We ran r²SCAN on tetragonal BaBe2N2 (space group I4/mcm, #140) and found that its magnetic moment is 0.0 μB/atom.